DFT results

Calculations on the etch step (*Si)3SiF + H2O(g) → (*Si)2SiF(OH) + *SiH (H2O breaking the Si-Si back bond) on Si(111), with one F on each top Si atom (1.15 nm² cell) with HSE06-D3(BJ)//r2SCAN+rVV10 (remark: r2SCAN+rVV10 missed its lab check on barriers) yield an E_act (adsorbed reactants → TS) of 1.52 eV, a TS energy relative to isolated reactants of 1.34 eV, a reverse activation barrier of 1.50 eV and an overall barrier height (largest energy of any state relative to any preceding state) of 1.52 eV.

With rev-vdW-DF2//r2SCAN+rVV10, we obtain for the etch step (*O)Si(CH3)3 + COF2(g) → (*O)SiF(CH3)2 + CH3(COF)(g) (COF2 replacing CH3) on α-cristobalite SiO2(101) with surface densities of 2.4 × 10^14 cm⁻² OSiMe3 and 2.4 × 10^14 cm⁻² OH (cell area 1.63 nm²) (remark: r2SCAN+rVV10 missed its lab check on barriers; the saddle may be that of another motion) an E(TS) − E(adsorbed state) of 1.43 eV, a transition state energy with respect to the separated reactants of 1.17 eV, a reverse barrier from the adsorbed products of 3.63 eV and an overall barrier including desorption (largest rise from any state to a later one) of 1.43 eV.